1. Mo1 O5 S1 [P-1]: r²SCAN+U and HSE06 static k value 9.7
2. O8 Si1 Zr3 [I-42m]: r2SCAN (remark: signs depend on the cell's orientation) NLO coefficient d14 3.81 pm/V